compound  space group  theory  remark  energy of mixing ΔE$_{mix}$ (reference states: MgSe$_2$ and MgS$_2$, both in space group R$\bar{3}$m) [meV per atom]
ordered MgSe$_{1.5}$S$_{0.5}$  #6  HSE06  doubtful: the cell and its end members may not have kept one structure  14.08